Compound	System	Functional	Remark	Result
bare W(100)	one impact of a neutral 8 eV He atom, incident along the normal, on a line that passes 1.19 Å from W at the top and 1.11 Å from W 1.5 Å below the top, slab at 0 K, depths below the host's highest atom, negative above it	r2SCAN molecular dynamics	one trajectory, not a mean	distance of the incident particle from the nearest target atom 24 fs into the simulation 1.68 angstrom; distance of the incident particle from the nearest target atom 33.9 fs into the simulation 1.72 angstrom; distance of the incident particle from the nearest target atom 46.2 fs into the simulation 2.22 angstrom; distance of the incident particle from the nearest target atom 56.7 fs into the simulation 3.09 angstrom; distance of the incident particle from the nearest target atom 63.5 fs into the simulation 3.94 angstrom
fluorinated monoclinic HfO2(-111), with 18.3 F per nm²	one impact of a neutral 25 eV Ar atom, incident along the normal, aimed at a point 0.1 Å from the highest atom, which is F, on a line that passes 0.08 Å from F 1.8 Å above the top and 0.69 Å from Hf at the top, slab at 0 K, depths below the host's highest atom, negative above it	r2SCAN molecular dynamics	one trajectory, not a mean	distance of the incident particle from the nearest target atom 97.9 fs into the simulation 3.26 angstrom
bare Pt(111)	one impact of a neutral 6.8 eV Xe atom, incident at 30° from the normal, on a line that passes 1.18 Å from Pt at the top and 1.58 Å from Pt at the top, slab at 0 K, depths below the host's highest atom, negative above it	r2SCAN molecular dynamics	one trajectory, not a mean	distance of the incident particle from the nearest target atom 123.2 fs into the simulation 2.54 angstrom; distance of the incident particle from the nearest target atom 159.2 fs into the simulation 2.64 angstrom; distance of the incident particle from the nearest target atom 195.2 fs into the simulation 2.99 angstrom; distance of the incident particle from the nearest target atom 225.2 fs into the simulation 3.34 angstrom; distance of the incident particle from the nearest target atom 291.2 fs into the simulation 4.26 angstrom; distance of the incident particle from the nearest target atom 327.2 fs into the simulation 4.60 angstrom
chlorine-terminated silicon (100) in the 2×1 reconstruction (one Cl at each end of every dimer)	one impact of a neutral 50 eV Ar atom, incident at 75° from the normal, on a line that passes 1.52 Å from Cl 1.9 Å above the top and 0.90 Å from Cl 1.9 Å above the top, slab at 0 K, depths below the host's highest atom, negative above it	r2SCAN molecular dynamics	one trajectory, not a mean	distance of the incident particle from the nearest target atom 25.9 fs into the simulation 2.74 angstrom; distance of the incident particle from the nearest target atom 30.1 fs into the simulation 2.71 angstrom; distance of the incident particle from the nearest target atom 51.1 fs into the simulation 2.27 angstrom; distance of the incident particle from the nearest target atom 58 fs into the simulation 1.85 angstrom; distance of the incident particle from the nearest target atom 68.8 fs into the simulation 2.61 angstrom; distance of the incident particle from the nearest target atom 96.5 fs into the simulation 3.33 angstrom
graphite (0001) substrate	one impact of a neutral 5 eV Ar atom, polar angle of incidence 60°, impact parameters of 1.80 Å and 0.95 Å with respect to two first-layer C atoms, surface temperature 0 K, depth counted downward from the top host atom	r2SCAN molecular dynamics	one trajectory, not a mean	distance of the incident particle from the nearest target atom 72.8 fs into the simulation 2.66 angstrom; distance of the incident particle from the nearest target atom 88.4 fs into the simulation 2.74 angstrom; distance of the incident particle from the nearest target atom 104 fs into the simulation 2.99 angstrom; distance of the incident particle from the nearest target atom 119.6 fs into the simulation 3.26 angstrom; distance of the incident particle from the nearest target atom 150.7 fs into the simulation 3.56 angstrom; distance of the incident particle from the nearest target atom 166.3 fs into the simulation 3.67 angstrom
restructured model of amorphous Si3N4 containing NH2 and NH	one impact of a neutral 25 eV Ar atom, incident along the normal, aimed at a point 0.1 Å from the highest Si atom, on a line that passes 0.60 Å from H 0.7 Å above the top and 0.66 Å from N at the top, slab at 0 K, depths below the host's highest atom, negative above it	r2SCAN molecular dynamics	one trajectory, not a mean; a learned potential made the glass	distance of the incident particle from the nearest target atom 36.8 fs into the simulation 2.36 angstrom; distance of the incident particle from the nearest target atom 50.7 fs into the simulation 2.11 angstrom; distance of the incident particle from the nearest target atom 80.8 fs into the simulation 2.53 angstrom; distance of the incident particle from the nearest target atom 108.7 fs into the simulation 2.57 angstrom; distance of the incident particle from the nearest target atom 153.9 fs into the simulation 2.85 angstrom; distance of the incident particle from the nearest target atom 174.7 fs into the simulation 3.50 angstrom
single MoS2 sheet	one impact of a neutral 15 eV Ar atom, normal incidence, aimed 0.1 Å from the center of the widest gap in the top layer, impact parameters 1.73 and 1.87 Å to two top-layer S atoms, slab temperature 0 K, depth measured from the topmost host atom (negative above it)	r2SCAN molecular dynamics	one trajectory, not a mean	distance of the incident particle from the nearest target atom 1.3 fs into the simulation 3.72 angstrom; distance of the incident particle from the nearest target atom 8.9 fs into the simulation 3.16 angstrom; distance of the incident particle from the nearest target atom 16.7 fs into the simulation 2.65 angstrom; distance of the incident particle from the nearest target atom 25 fs into the simulation 2.25 angstrom; distance of the incident particle from the nearest target atom 33.2 fs into the simulation 2.12 angstrom; distance of the incident particle from the nearest target atom 39 fs into the simulation 2.17 angstrom
clean Cu(111) surface	one impact of a neutral 50 eV Ar atom, normal incidence, aimed 0.1 Å from the center of the widest gap in the top layer, impact parameters 1.36 and 1.47 Å to two top-layer Cu atoms, slab temperature 0 K, depth measured from the topmost host atom (negative above it)	r2SCAN molecular dynamics	one trajectory, not a mean	distance of the incident particle from the nearest target atom 0.8 fs into the simulation 3.96 angstrom; distance of the incident particle from the nearest target atom 5 fs into the simulation 3.36 angstrom; distance of the incident particle from the nearest target atom 9.2 fs into the simulation 2.78 angstrom; distance of the incident particle from the nearest target atom 13.4 fs into the simulation 2.24 angstrom; distance of the incident particle from the nearest target atom 17.8 fs into the simulation 1.78 angstrom; distance of the incident particle from the nearest target atom 21.6 fs into the simulation 1.55 angstrom